Crystal, System, Method, Remark, Quadrupole coupling C_Q of ¹⁷O [MHz]
amorphous InGaZnO4, "O atom (bonded to 2 In and 2 Zn; 3.33 Å from the defect) at an O vacancy (charge 0; the missing O was bonded to 1 In, 1 Ga and 1 Zn; nearest metals In at 1.6 Å, Ga at 1.7 Å, Zn at 2.2 Å, Zn at 3.0 Å and Ga at 3.6 Å)", HSE06 on r²SCAN geometries, such values missed their lab check; a learned potential made the glass, 1.91